| Formula | Symmetry | Functional | Calculated E_g [eV] |
|---|---|---|---|
| Ba1 Ni1 O6 Te1 | P312, trigonal | r²SCAN+U | 1.89 |
| BaMgTe2 | Pnma | DD-r²SCANH with spin-orbit coupling | 2.27 |
| Ag2 Ge1 Mg1 Se4 | I-4, tetragonal | HSE06 | 1.58 |
| Co4 Cu1 Ga1 Se8 | F-43m, cubic | HSE06 | 0.95 |
| Ga1 Ge2 Sb1 | I-42d, tetragonal | HSE06 | 0.41 |
| Ga1 Se8 Zr4 | F-43m, cubic | r²SCAN+rVV10 | 0.00 |
| Ga1 Mg2 N4 Sb1 | Pc, monoclinic | HSE06 | 2.92 |
| Al1 Cd1 S1 Sb1 | Pmn21, orthorhombic | DD-RSH-CAM with spin-orbit coupling | 1.57 |